Relaxed structures from a DFT study of Zn on Ga's site at the Ga core of the 30° Shockley partial in GaSb (F-43m)

They can include metastable forms and reference structures, such as a clean host or a free molecule. Learned potentials proposed many of the starting structures, and made any amorphous part.

The defect in the dipole's cell (Ga287Sb288Zn, charge -1), relaxed in r2SCAN:
576
Lattice="23.1983 -21.2788 1.0439 21.9976 21.2788 -0.9209 0 0 17.3492" pbc="T T T"
Sb 13.517 10.184 -0.388
Ga 31.081 11.062 -0.312
Sb 18.607 6.638 -0.197
Sb 26.137 6.62 -0.163
Ga 21.12 7.511 -0.162
Ga 28.639 7.492 -0.22
Sb 28.598 10.147 -0.226
Sb 21.089 10.166 -0.176
Ga 23.598 11.044 -0.17
Ga 16.044 11.056 -0.249
Sb 16.07 13.72 -0.219
Ga 26.096 14.585 -0.164
Sb 23.71 3.084 -0.077
Ga 18.673 3.985 -0.125
Ga 26.206 3.966 -0.104
Sb 23.595 13.701 -0.132
Ga 18.594 14.598 -0.144
Sb 26.121 17.242 -0.084
Sb 18.658 17.255 -0.055
Ga 21.181 18.154 -0.026
Sb 14.02 -0.481 0.15
Ga 23.83 0.432 0.052
Ga 16.462 0.451 0.058
Ga 14.037 -3.145 0.305
Ga 29.059 -3.094 0.264
Sb 31.691 -7.498 0.433
Sb 34.225 -3.869 0.433
Ga 11.61 -6.83 0.502
Ga 34.209 -6.553 0.534
Sb 11.628 -4.215 0.509
Sb 9.079 -7.584 0.641
Ga 6.609 -3.131 0.773
Ga 36.773 -3.027 0.929
Sb 6.649 -0.452 0.934
Ga 4.213 0.481 1.046
Sb 44.596 -0.458 1.181
Ga 42.119 0.447 1.245
Sb 4.566 3.123 1.305
Sb 36.929 -0.386 1.407
Ga 7.121 3.991 1.375
Sb 7.179 6.652 1.478
Ga 37.28 4.036 1.634
Sb 37.342 6.682 1.649
Ga 9.716 7.504 1.691
Sb 12.361 3.047 1.831
Sb 34.802 3.212 1.79
Ga 32.382 7.559 1.767
Sb 32.34 10.199 1.83
Ga 12.256 11.103 1.753
Ga 14.867 3.978 1.949
Sb 14.812 6.638 1.862
Sb 29.903 6.623 1.936
Sb 17.313 10.177 1.934
Ga 27.347 11.031 1.95
Sb 10.369 -0.675 2.005
Ga 29.951 3.958 1.983
Sb 22.378 6.624 2.016
Ga 17.332 7.518 1.956
Ga 24.883 7.5 2.006
Sb 24.847 10.154 1.995
Ga 19.83 11.053 1.99
Sb 19.842 13.711 2.028
Sb 27.334 13.684 1.985
Ga 22.353 14.595 2.047
Sb 32.525 -0.423 2.128
Sb 19.943 3.092 2.068
Sb 27.461 3.089 2.073
Ga 22.446 3.97 2.078
Sb 22.403 17.252 2.135
Ga 24.909 18.151 2.113
Sb 25.132 -0.455 2.212
Ga 20.097 0.443 2.242
Ga 27.624 0.436 2.167
Ga 22.762 -17.267 2.348
Sb 17.61 -0.449 2.289
Ga 12.737 0.439 2.262
Sb 20.26 -18.166 2.38
Sb 22.83 -14.611 2.429
Ga 25.339 -13.725 2.441
Ga 22.826 -6.642 2.44
Sb 22.768 -3.988 2.37
Ga 17.753 -3.103 2.396
Ga 25.27 -3.106 2.374
Ga 17.832 -13.718 2.493
Sb 17.848 -11.065 2.52
Sb 25.366 -11.067 2.472
Ga 20.344 -10.18 2.473
Ga 27.881 -10.185 2.519
Sb 20.326 -7.526 2.456
Sb 27.876 -7.526 2.492
Ga 15.312 -6.663 2.536
Sb 15.273 -4.008 2.483
Sb 30.353 -3.975 2.475
Ga 32.861 -3.036 2.528
Ga 30.391 -6.633 2.575
Ga 10.338 -3.264 2.615
Sb 32.941 -11.094 2.685
Ga 12.847 -10.225 2.659
Sb 12.834 -7.581 2.695
Sb 35.476 -7.497 2.739
Ga 34.812 0.732 2.668
Ga 7.827 -6.716 2.827
Sb 7.842 -4.072 2.887
Ga 38.01 -6.649 2.982
Ga 8.112 0.453 2.993
Sb 38.064 -3.99 3.069
Ga 40.613 -3.124 3.167
Sb 3.051 -0.459 3.219
Ga 0.578 0.455 3.285
Sb 40.887 -0.471 3.399
Ga 38.42 0.398 3.503
Sb 8.433 3.07 3.529
Sb 38.544 3.088 3.731
Ga 36.106 7.548 3.839
Ga 10.998 3.887 3.923
Sb 10.995 6.577 3.893
Ga 33.655 4.153 3.964
Sb 33.585 6.766 3.968
Ga 13.515 7.504 4.005
Sb 13.517 10.183 3.95
Ga 31.097 11.053 4.019
Sb 18.6 6.631 4.142
Ga 28.646 7.508 4.102
Sb 28.602 10.162 4.109
Ga 16.041 11.063 4.091
Sb 16.06 13.729 4.123
Sb 16.151 3.092 4.162
Sb 31.218 3.098 4.151
Ga 18.667 3.975 4.216
Ga 26.203 3.966 4.232
Sb 26.147 6.622 4.171
Ga 21.114 7.508 4.176
Sb 21.089 10.165 4.16
Ga 23.599 11.046 4.166
Sb 23.606 13.705 4.203
Ga 18.585 14.598 4.201
Ga 26.111 14.591 4.172
Sb 26.159 17.252 4.249
Ga 31.284 0.419 4.31
Sb 23.71 3.086 4.26
Sb 18.64 17.255 4.296
Ga 21.159 18.152 4.319
Sb 21.393 -0.451 4.397
Sb 28.812 -0.451 4.392
Ga 16.294 0.446 4.428
Ga 23.879 0.435 4.372
Sb 23.998 -18.16 4.509
Ga 26.519 -17.26 4.526
Ga 21.508 -3.103 4.529
Sb 13.792 -0.476 4.544
Ga 19.022 -17.275 4.573
Sb 19.08 -14.616 4.641
Sb 26.593 -14.604 4.613
Ga 21.577 -13.726 4.607
Sb 21.596 -11.068 4.639
Ga 24.102 -10.183 4.637
Sb 24.087 -7.527 4.618
Ga 19.073 -6.647 4.626
Ga 26.597 -6.648 4.645
Sb 19.017 -3.993 4.562
Sb 26.544 -3.994 4.566
Ga 14.009 -3.126 4.646
Ga 29.051 -3.095 4.606
Ga 29.117 -13.722 4.68
Sb 29.155 -11.058 4.702
Ga 16.6 -10.187 4.699
Sb 16.581 -7.536 4.69
Sb 14.116 -11.094 4.793
Ga 31.681 -10.174 4.825
Sb 31.698 -7.498 4.769
Ga 11.547 -6.654 4.848
Sb 34.245 -3.873 4.766
Ga 34.219 -6.557 4.868
Sb 11.523 -3.982 4.862
Sb 9.072 -7.576 4.98
Ga 6.67 -3.144 5.104
Ga 36.817 -3.076 5.244
Sb 6.918 -0.476 5.21
Ga 34.897 0.693 5.174
Ga 4.418 0.453 5.336
Sb 44.512 -0.459 5.553
Ga 42.034 0.449 5.632
Sb 4.596 3.111 5.631
Sb 37.186 -0.461 5.691
Ga 7.137 3.983 5.692
Sb 7.191 6.647 5.803
Ga 37.342 4.052 5.915
Sb 37.36 6.691 5.988
Ga 9.723 7.503 6.022
Sb 34.873 3.192 6.076
Ga 12.256 11.104 6.09
Sb 12.32 3.027 6.188
Sb 14.799 6.621 6.205
Ga 32.361 7.564 6.174
Sb 32.339 10.204 6.184
Ga 14.846 3.954 6.293
Ga 29.948 3.978 6.299
Sb 29.884 6.635 6.274
Ga 17.322 7.508 6.294
Ga 24.885 7.499 6.338
Sb 17.309 10.169 6.268
Sb 24.845 10.153 6.331
Ga 19.829 11.046 6.326
Ga 27.345 11.027 6.289
Sb 27.328 13.679 6.33
Sb 32.745 -0.376 6.419
Sb 19.947 3.092 6.404
Sb 27.46 3.088 6.407
Ga 22.448 3.97 6.417
Sb 22.38 6.624 6.351
Sb 19.846 13.704 6.361
Ga 22.357 14.593 6.379
Ga 24.92 18.156 6.436
Ga 20.124 0.443 6.539
Ga 27.576 0.435 6.549
Sb 22.413 17.251 6.461
Sb 17.644 -0.455 6.559
Sb 25.096 -0.457 6.577
Sb 20.252 -18.165 6.726
Ga 22.758 -17.266 6.692
Sb 22.765 -3.989 6.713
Ga 17.755 -3.108 6.719
Ga 25.267 -3.108 6.715
Sb 22.825 -14.609 6.769
Ga 17.85 -13.711 6.825
Ga 25.334 -13.716 6.781
Sb 25.368 -11.059 6.81
Ga 20.348 -10.178 6.813
Sb 20.324 -7.525 6.8
Sb 27.886 -7.515 6.829
Ga 22.825 -6.643 6.781
Sb 15.275 -4.013 6.802
Sb 30.376 -3.955 6.807
Ga 12.568 0.422 6.763
Sb 17.851 -11.06 6.86
Ga 27.885 -10.176 6.859
Ga 15.318 -6.668 6.861
Ga 30.405 -6.619 6.908
Ga 32.891 -3.009 6.852
Sb 32.943 -11.096 7.021
Ga 12.849 -10.231 6.961
Sb 12.838 -7.588 6.959
Sb 35.472 -7.496 7.081
Ga 10.307 -3.259 7.141
Ga 7.82 -6.726 7.173
Ga 38.003 -6.646 7.333
Sb 7.818 -4.085 7.262
Sb 38.046 -3.984 7.437
Ga 40.59 -3.114 7.519
Sb 3.109 -0.452 7.48
Ga 7.938 0.48 7.499
Ga 0.633 0.456 7.562
Sb 10.29 -0.667 7.753
Sb 40.773 -0.452 7.796
Ga 38.286 0.482 7.94
Sb 8.393 3.092 7.886
Sb 38.514 3.141 8.082
Sb 10.984 6.584 8.235
Ga 36.108 7.556 8.181
Ga 10.976 3.898 8.272
Ga 33.648 3.999 8.295
Sb 33.624 6.658 8.304
Ga 13.509 7.506 8.343
Sb 13.517 10.183 8.287
Sb 28.595 10.15 8.449
Ga 16.044 11.055 8.426
Ga 31.079 11.059 8.361
Sb 16.168 3.088 8.497
Sb 31.177 3.121 8.487
Ga 18.671 3.984 8.549
Sb 18.607 6.638 8.478
Sb 26.134 6.621 8.512
Ga 21.119 7.511 8.513
Ga 28.633 7.497 8.454
Sb 21.089 10.166 8.499
Ga 23.597 11.044 8.505
Sb 16.071 13.719 8.456
Sb 23.594 13.701 8.543
Ga 18.595 14.596 8.531
Ga 26.095 14.585 8.511
Ga 31.403 0.478 8.559
Sb 23.711 3.084 8.598
Ga 26.208 3.967 8.572
Sb 26.121 17.242 8.591
Sb 18.66 17.254 8.62
Ga 21.182 18.153 8.648
Sb 21.34 -0.451 8.748
Sb 28.909 -0.444 8.691
Ga 23.831 0.431 8.728
Ga 16.462 0.451 8.733
Sb 24.015 -18.161 8.838
Sb 14.019 -0.482 8.824
Ga 19.019 -17.27 8.915
Ga 26.533 -17.262 8.851
Sb 26.6 -14.606 8.941
Ga 21.576 -13.725 8.947
Sb 19.002 -3.989 8.901
Sb 26.554 -3.985 8.902
Ga 21.495 -3.103 8.868
Ga 29.065 -3.093 8.939
Sb 19.076 -14.612 8.984
Ga 29.125 -13.733 9.01
Sb 21.6 -11.067 8.977
Sb 29.157 -11.066 9.037
Ga 16.59 -10.19 9.039
Ga 24.105 -10.181 8.976
Sb 16.564 -7.536 9.031
Sb 24.095 -7.524 8.955
Ga 19.058 -6.645 8.966
Ga 26.605 -6.641 8.981
Ga 14.036 -3.145 8.98
Sb 14.093 -11.071 9.133
Sb 31.692 -7.499 9.108
Sb 34.227 -3.874 9.109
Ga 31.68 -10.177 9.161
Ga 11.61 -6.83 9.176
Ga 34.211 -6.558 9.21
Sb 11.627 -4.216 9.184
Sb 9.079 -7.586 9.316
Ga 6.608 -3.129 9.448
Ga 36.776 -3.034 9.602
Sb 6.65 -0.451 9.609
Ga 4.214 0.482 9.721
Sb 44.601 -0.46 9.856
Ga 42.125 0.445 9.921
Sb 4.567 3.123 9.981
Ga 7.122 3.991 10.05
Sb 36.938 -0.391 10.074
Sb 7.179 6.652 10.153
Ga 37.317 4.048 10.294
Sb 37.351 6.688 10.335
Ga 9.716 7.504 10.366
Ga 12.256 11.102 10.428
Sb 12.36 3.046 10.506
Sb 34.833 3.214 10.495
Sb 14.812 6.638 10.537
Ga 32.37 7.554 10.481
Sb 32.341 10.196 10.502
Ga 14.866 3.978 10.624
Sb 29.891 6.63 10.615
Ga 17.331 7.518 10.631
Sb 17.313 10.177 10.609
Ga 27.346 11.032 10.627
Sb 10.368 -0.674 10.679
Sb 19.941 3.092 10.741
Sb 27.468 3.088 10.745
Ga 29.958 3.973 10.692
Sb 22.377 6.624 10.69
Ga 24.882 7.5 10.683
Sb 24.845 10.155 10.669
Ga 19.83 11.053 10.665
Sb 19.842 13.711 10.704
Sb 27.333 13.685 10.66
Ga 22.353 14.595 10.723
Sb 32.518 -0.432 10.809
Ga 27.627 0.435 10.849
Ga 22.443 3.97 10.752
Sb 22.403 17.252 10.811
Ga 24.909 18.15 10.788
Sb 25.133 -0.453 10.888
Ga 12.736 0.439 10.937
Ga 20.096 0.443 10.917
Ga 22.769 -17.267 11.021
Sb 22.769 -3.987 11.045
Ga 25.272 -3.105 11.05
Sb 17.609 -0.45 10.963
Sb 20.269 -18.168 11.054
Sb 22.831 -14.611 11.104
Ga 25.341 -13.725 11.115
Sb 25.367 -11.066 11.147
Ga 20.347 -10.179 11.148
Sb 20.327 -7.525 11.131
Ga 22.828 -6.641 11.114
Ga 17.752 -3.104 11.07
Ga 17.843 -13.714 11.17
Sb 17.85 -11.062 11.196
Ga 27.882 -10.184 11.194
Sb 27.876 -7.526 11.167
Ga 15.312 -6.664 11.211
Ga 30.392 -6.634 11.25
Sb 15.272 -4.009 11.157
Sb 30.353 -3.976 11.152
Ga 32.862 -3.046 11.205
Ga 12.849 -10.227 11.338
Ga 10.337 -3.264 11.29
Ga 34.815 0.7 11.334
Sb 32.941 -11.095 11.36
Sb 12.834 -7.583 11.369
Sb 35.476 -7.498 11.415
Ga 7.827 -6.714 11.501
Sb 7.841 -4.071 11.561
Ga 38.011 -6.651 11.657
Sb 38.065 -3.991 11.745
Ga 8.112 0.454 11.668
Ga 40.614 -3.126 11.842
Sb 3.051 -0.459 11.895
Ga 0.578 0.455 11.962
Sb 40.892 -0.472 12.073
Ga 38.424 0.396 12.172
Sb 8.433 3.07 12.204
Sb 38.548 3.085 12.402
Ga 36.107 7.548 12.529
Ga 10.999 3.887 12.598
Sb 10.995 6.577 12.568
Sb 13.517 10.183 12.626
Ga 33.657 4.154 12.676
Sb 33.587 6.767 12.665
Ga 13.515 7.504 12.679
Ga 31.096 11.054 12.696
Sb 16.151 3.092 12.836
Sb 31.219 3.1 12.847
Sb 18.6 6.631 12.817
Sb 26.147 6.622 12.847
Ga 28.646 7.508 12.797
Sb 21.089 10.165 12.835
Sb 28.602 10.161 12.785
Ga 23.598 11.046 12.842
Ga 16.041 11.064 12.766
Sb 16.06 13.729 12.798
Ga 26.111 14.591 12.847
Sb 23.71 3.086 12.93
Ga 18.667 3.975 12.89
Ga 26.203 3.965 12.908
Ga 21.114 7.507 12.852
Sb 23.606 13.705 12.878
Ga 18.585 14.598 12.876
Sb 26.158 17.252 12.924
Ga 23.879 0.436 13.049
Ga 31.288 0.42 12.995
Sb 18.639 17.256 12.973
Ga 21.158 18.152 12.994
Sb 21.393 -0.451 13.071
Sb 28.814 -0.45 13.072
Ga 16.293 0.447 13.102
Sb 23.998 -18.16 13.186
Ga 19.025 -17.275 13.239
Ga 26.519 -17.26 13.201
Sb 19.017 -3.993 13.236
Sb 26.544 -3.993 13.242
Ga 21.508 -3.103 13.204
Sb 13.792 -0.476 13.219
Sb 19.08 -14.616 13.32
Sb 26.593 -14.604 13.289
Ga 21.578 -13.726 13.282
Sb 21.597 -11.068 13.314
Ga 24.102 -10.183 13.312
Sb 24.087 -7.527 13.293
Ga 19.073 -6.646 13.301
Ga 26.597 -6.648 13.321
Ga 14.009 -3.126 13.32
Ga 29.051 -3.094 13.285
Ga 29.117 -13.723 13.355
Sb 29.155 -11.058 13.377
Ga 16.6 -10.186 13.377
Sb 16.581 -7.536 13.365
Sb 31.697 -7.498 13.444
Sb 34.245 -3.873 13.445
Sb 14.117 -11.093 13.472
Ga 31.681 -10.174 13.5
Ga 11.547 -6.653 13.523
Ga 34.218 -6.556 13.543
Sb 11.523 -3.982 13.536
Sb 9.072 -7.575 13.651
Ga 6.669 -3.143 13.779
Ga 34.913 0.732 13.838
Ga 36.817 -3.073 13.918
Sb 6.917 -0.476 13.886
Ga 4.417 0.453 14.012
Sb 44.509 -0.458 14.228
Ga 42.03 0.449 14.31
Sb 4.595 3.112 14.307
Sb 37.182 -0.458 14.358
Ga 7.136 3.983 14.368
Sb 7.19 6.647 14.478
Ga 37.32 4.041 14.574
Sb 37.354 6.685 14.676
Ga 9.722 7.503 14.697
Sb 34.865 3.195 14.777
Ga 12.255 11.105 14.765
Sb 12.321 3.027 14.863
Sb 14.799 6.621 14.88
Ga 32.373 7.573 14.886
Sb 17.309 10.169 14.943
Sb 32.338 10.209 14.857
Ga 14.847 3.954 14.969
Ga 29.947 3.965 15.012
Sb 22.381 6.624 15.025
Sb 29.895 6.627 14.954
Ga 17.322 7.508 14.969
Ga 24.885 7.498 15.015
Sb 24.846 10.152 15.006
Ga 19.829 11.046 15.001
Ga 27.346 11.027 14.967
Sb 19.846 13.705 15.036
Sb 27.328 13.679 15.004
Sb 32.76 -0.36 15.097
Sb 19.948 3.093 15.077
Sb 27.455 3.088 15.08
Ga 22.45 3.97 15.09
Ga 22.357 14.593 15.054
Sb 22.412 17.252 15.136
Ga 24.919 18.156 15.111
Sb 17.644 -0.454 15.233
Ga 20.124 0.443 15.213
Ga 27.576 0.436 15.23
Sb 25.097 -0.458 15.252
Sb 20.243 -18.164 15.401
Ga 22.75 -17.266 15.367
Sb 22.824 -14.609 15.445
Sb 22.765 -3.99 15.387
Ga 17.756 -3.107 15.394
Ga 25.266 -3.108 15.39
Ga 12.568 0.422 15.438
Ga 17.84 -13.713 15.502
Ga 25.333 -13.717 15.456
Sb 17.851 -11.061 15.537
Sb 25.367 -11.059 15.485
Ga 20.346 -10.179 15.488
Ga 27.884 -10.176 15.533
Sb 20.324 -7.525 15.475
Sb 27.886 -7.515 15.504
Ga 15.319 -6.666 15.536
Ga 22.824 -6.644 15.456
Sb 15.276 -4.012 15.476
Sb 30.377 -3.952 15.484
Ga 32.89 -2.994 15.525
Ga 12.848 -10.227 15.64
Sb 12.838 -7.586 15.633
Ga 30.405 -6.616 15.582
Sb 32.943 -11.095 15.695
Sb 35.471 -7.495 15.756
Ga 7.821 -6.727 15.846
Ga 10.307 -3.26 15.815
Sb 7.818 -4.086 15.935
Ga 38.002 -6.644 16.008
Sb 38.044 -3.982 16.113
Ga 40.587 -3.11 16.194
Sb 3.107 -0.452 16.155
Ga 0.63 0.456 16.238
Ga 7.939 0.48 16.174
Sb 10.29 -0.667 16.428
Sb 40.761 -0.448 16.471
Ga 38.273 0.493 16.616
Sb 8.393 3.092 16.561
Sb 38.493 3.15 16.758
Ga 10.977 3.898 16.947
Sb 10.984 6.584 16.91
Ga 36.075 7.566 16.856
Zn 33.645 3.997 16.955
Sb 33.628 6.619 16.978
Ga 13.509 7.506 17.018
Ga 31.394 0.508 17.231
Sb 16.17 3.089 17.171
Sb 31.212 3.136 17.168
Sb 21.34 -0.45 17.422
Sb 28.913 -0.449 17.366
Sb 24.01 -18.16 17.513
Ga 26.529 -17.262 17.525
Ga 21.496 -3.101 17.542
Ga 19.001 -17.273 17.591
Sb 26.599 -14.605 17.616
Ga 21.571 -13.727 17.622
Sb 24.092 -7.527 17.63
Ga 19.06 -6.641 17.641
Sb 19.003 -3.987 17.576
Sb 26.55 -3.989 17.576
Sb 19.072 -14.614 17.659
Ga 29.124 -13.733 17.685
Sb 21.598 -11.069 17.652
Sb 29.157 -11.065 17.712
Ga 16.591 -10.183 17.714
Ga 24.103 -10.183 17.651
Sb 16.568 -7.531 17.706
Ga 26.602 -6.644 17.656
Sb 14.099 -11.064 17.807
Ga 31.68 -10.175 17.835
